Computed values

| formula | space group | system | functional | remark | result |
|---|---|---|---|---|---|
| one Cd atom on a free-standing 1H-MoTe2 monolayer with a top-bottom Te vacancy pair at the closest possible separation | - | - | RPBE on r²SCAN+rVV10 geometries | the same calculation in r2SCAN+rVV10 missed its lab check; at its deepest site the atom has taken the place of one Mo, which it pushed off | binding energy at the most stable site, relative to the free atom (positive = bound) -0.61 eV; energy relative to an adatom on the pristine sheet at its deepest site 0.47 eV |
| vanadium(III) nitride (VN) | P-6m2 | indium diffusion via vacancies, on the V sublattice, in a pair with one V vacancy | optB86b-vdW on r²SCAN geometries | not checked against measurements; a structure wasn't relaxed in its final electronic state | vacancy–solute binding energy, positive for attraction 0.70 eV |
| monoclinic hafnium(IV) oxide | P21/c | substitutional nitrogen impurity at the oxygen site next to a substitutional yttrium impurity at the hafnium site, charge -1, spin 1/2, on the O site with 4 Hf at a mean 2.20 Å, about C1 symmetry, nucleus: Y with 6 O at 2.14 to 2.32 Å and 1 N at 2.45 Å, part of the defect, 2.45 Å from the atom with the most spin | DD-PBE0 on HSE06 geometries | this charge is never the stable one; the isotropic part lacks core polarization | isotropic hyperfine constant a of yttrium-89 -16.5 MHz; anisotropic ⁸⁹Y hyperfine parameter b (A∥ = a + 2b) -6.03 MHz |
| trimolybdenum silicide (Mo3Si) | Pm-3n | iron diffusion via vacancies, Mo sublattice, paired with V_Mo, rich limits at the elemental references or the onset of spontaneous vacancy formation, other compounds not considered | PBEsol on r²SCAN geometries | the same calculation in r2SCAN missed its lab check; an upper bound; diffusion in real samples may be far faster | Mo-rich activation energy for diffusion via equilibrium vacancies 4.45 eV; Si-rich activation energy for diffusion via equilibrium vacancies 3.96 eV |
| N_O point defect close to the interface of amorphous HfO2 on amorphous InGa3Zn2O8 | - | layer: amorphous InGa3Zn2O8, distance from interface 1: 1.5 Å, bonded atoms: 2 Ga + 1 Hf | HSE | one site in one model; a metastable level; the glass itself may hold the carrier; a nearby site is lower; a lower state of another sort isn't counted; includes a wider rearrangement of the stack; not converged with the cell's size; an unsure charge correction; this method missed its lab check; includes rebonding | charge transition level above the a-InGa3Zn2O8 VBM for +2 → +3, at the fixed geometry of the initial charge state 1.29 eV; relaxation energy after the vertical transition from charge +2 to +3 1.49 eV; ΔQ (+3/+2) 24.0 amu^½ Å |
| non-crystalline SiOₓ of composition x = 1.75 (Si40O70 cell) | - | reaction Si-Si + HBr → Si-Br + H-Si of one molecule with one Si-Si bond, at one 2.32 Å bond picked for a low transition state, with the attacked Si bonded to 3 O and 1 Si, and the leaving Si to 3 O and 1 Si at angles of 104°, 114° and 115° to the bond, before the molecule comes | r²SCAN+rVV10 | the glass is a bond-switching model | atoms-in-molecules (AIM) charge on the Si undergoing attack 2.47 e; Bader charge on the leaving Si atom 2.45 e |
| pristine (111) facet of Rh | - | ordered monolayer of the alkyne C8H6 (R-C≡CH → RCC* + ½ H2, R = phenyl), molecules packed at 3.22 per nm², 1 to a cell | optB88-vdW on rev-vdW-DF2 geometries | not checked against measurements; noisy by about 0.05 eV | work function of the unfunctionalized surface 5.47 eV |
| amorphous indium gallium oxide with an atomic In:Ga ratio of 1:5 | - | Ga atom (bonded to 5 O; 3.07 Å from the defect) at an O vacancy holding one H (charge -1; as H on metal; the missing O was bonded to 1 In and 2 Ga; nearest metals Ga at 1.7 Å, In at 1.9 Å, Ga at 2.1 Å, Ga at 3.1 Å and Ga at 3.6 Å) | HSE06 on r²SCAN geometries | such values missed their lab check; a learned potential made the glass; metals trap two of the electrons, and in HSE06 such forms are almost never as stable as charge +1 | NQCC C_Q for Ga-71 -19.0 MHz |
| amorphous Ga2O3 | - | Ga atom (bonded to 3 O; to 4 O without the defect; 2.30 Å from the defect) at an O vacancy holding two H (charge +2; as one H on metal and a hydroxyl; the missing O was bonded to 3 Ga; nearest metals Ga at 1.8 Å, Ga at 1.8 Å, Ga at 2.3 Å, Ga at 2.9 Å and Ga at 3.3 Å) | r²SCAN | such values missed their lab check; a learned potential made the glass | NQCC C_Q for Ga-71 58.0 MHz; asymmetry parameter η of the electric field gradient tensor 0.47 |
| (0001)-oriented wurtzite-phase ZnO, surface-hydroxylated to 5.6 bridging OH groups/nm² | - | Sn atom (in C3H9Sn; bonded to 3 C, and to O of the surface) of the adsorbed product of the step O-H* + SnMe4 → O-SnMe3* + CH4, adsorbate coverage of 0.92 per nm² | HSE06 ΔSCF on r²SCAN+rVV10 geometries | its lab check passed, but had no case like this; the slab has an unscreened polarization field; the slab's own field lowers the top's lines by roughly 0.2 eV against the substrate's; its calibration, in a metal, may not carry over; the product may have lower forms | Sn 3d5/2 core ionization energy (relative to the vacuum level of the surface with no adsorbate, calibrated using one experimental peak) 490.00 eV |
| molybdenum monophosphide (MoP) | P-6m2 | isolated 3.02 nm thick (0001) slab, 19 atomic layers, Mo-terminated on both sides, ordered O adlayer of 5.5 atoms/nm² on the top surface, T = 300 K, transport along [1-100] | r²SCAN | not checked against measurements | ballistic conductance per unit width for a Fermi level shift of -0.2 eV 21.1 G₀/nm; ballistic conductance per unit width for a Fermi level shift of -0.1 eV 21.8 G₀/nm; ballistic conductance per unit width for a Fermi level shift of +0.1 eV 20.4 G₀/nm; ballistic conductance per unit width for a Fermi level shift of +0.2 eV 20.0 G₀/nm |
| ruthenium monosilicide (RuSi) | Pm-3m | sheared along [-1-11] on (112), cell otherwise free to relax | r²SCAN | - | interatomic distance of the Ru-Ru neighbours stretched most by the load at 0% strain in shear 2.913 Å; interatomic distance of the Ru-Ru neighbours stretched most by the load at 1.4% strain in shear 2.926 Å; interatomic distance of the Ru-Ru neighbours stretched most by the load at 3.5% strain in shear 2.948 Å; interatomic distance of the Ru-Ru neighbours stretched most by the load at 7% strain in shear 2.993 Å; interatomic distance of the Ru-Ru neighbours stretched most by the load at 10.5% strain in shear 3.045 Å; interatomic distance of the Ru-Ru neighbours stretched most by the load at 14% strain in shear 3.103 Å |